PtGe₂ (platinum digermanide) (Fm3̄m, #225) by MACE-MPA-0 (machine-learned potential) => lowest optical phonon at the zone centre (negative if imaginary) 142.8 cm⁻¹
BaSrPdAg (F-43m), (110) surface, 10.8 Å film by MS1 => work function 2.1 eV
Na₃HoCl₆ (P2₁/c, #14) by HSE06 => net moment 0.4 μB per atom
Sc₃PtC (Imma, #74), neutral Sc vacancy (V_Sc) (15-fold site), 30-atom supercell by PBEsol => density of states within about 0.4 eV of the Fermi level 0.758 states/eV per atom
BaSr3N2FBr (P2/m) by SevenNet-0+D3(BJ) (machine-learned potential) => volume 23 Å³ per atom
CrB-type scandium monosilicide, Hf dopant on a Sc site (Hf_Sc), 1/14 substitution by r2SCAN => lattice constant a 3.978 Å, lattice constant b 9.888 Å, lattice constant c 3.666 Å, mean distance from the doped site to its 7 nearest neighbours 2.797 Å, change in volume per atom -0.614 %
NbVC (P3m1), P substituting for C (next to 6 V), 1 in 12 by rev-vdW-DF2 => density of states within about 0.4 eV of the Fermi level 0.646 states/eV per atom
CaZrIr₂Al (I4̄m2, #119), (100)-oriented surface, 6.3 Å slab by r2SCAN+SOC (remark: doubtful: it includes the strain energy of another functional's geometry) => surface energy 1.5 J/m²
InGa4P4Sb (Imm2), neutral Ga-on-P antisite (next to 4 Ga), 30-atom cell by PBEsol (remark: doubtful) => net spin moment of the cell 0.254 μB, largest spin moment on one atom 0.023 μB
Mg2Pb2S3Se (Pm), Br substituting for S (site 3 of 3), 1 in 12 by HSE06 => computed widest gap near the Fermi level 1.162 eV, computed gap between filled and empty levels 0.000 eV
RhPdZnAl (P4mm, #99) by vdW-DF-cx => density of states within about 0.4 eV of the Fermi level 0.321 states/eV per atom
Sb₂Se₂S, nanosheet by PBEsol (remark: doubtful) => ionization potential 5.3 eV
MgCd₃Zn₂O₆ (Pm, #6), In dopant on a Mg site (In_Mg), 1/4 substitution by PBEsol => substitution energy 2.0 eV
Pd4Te (P-421c), (001) surface, 5.7 Å film by PBEsol => surface energy 1.3 J/m²
ScZrPSe (R3m), (11-20) surface, 5.5 Å film by v2-sregTM => work function 3.7 eV
Ga₃AlN₂As₂ (P3m1, #156), Te dopant on an As site (Te_As) (next to 4 Ga), with 25% tellurium by PBEsol => mean distance from the doped site to its 4 nearest neighbours 3.211 Å, change in volume per atom 3.448 %